| Formula | Space group | System | Method | Remark | Hole barrier height from rutile TiO2 (HSE06) [eV] | HSE06 barrier height min(Φe, Φh) from TiO2 (rutile) [eV] |
|---|---|---|---|---|---|---|
| (10-10) Rb2KRh2I9 surface | P-3m1 | against: TiO2 | band alignment (HSE06, as a correction to r2SCAN+rVV10) | about 0.5 eV more on a face of like energy; the crystal distorts in a learned potential | -2.60 | -2.60 |